Computed values

According to r2SCAN meta-GGA, Li5CuN2 (P6/mmm) has a net magnetic moment μ of 0.00 μ_B/atom.
According to r2SCAN+rVV10, Cd1 Pr1 Sb2 (P4/nmm) (remark: 4f moments left out) has a net magnetic moment μ of 0.00 μ_B/atom.